Compound & Space group & System & Method & Result \\
\hline
Sr₂ZrRuO₆ & I4/m & - & r²SCAN & mean density of states in a window of roughly ±0.2 eV centred on E_F 0.256 states/eV per atom; spin polarization near E_F -100 %; maximum local spin moment 1.459 μB \\
Hf₂CrCN₂ & I4/mmm & using the Hf₂TiCN₂ cell parameters & GGA-PBEsol & average nearest-neighbor distance ⟨d_NN⟩ 2.170 Å; mean Cr-site bond distance (CN = 6) 2.215 Å \\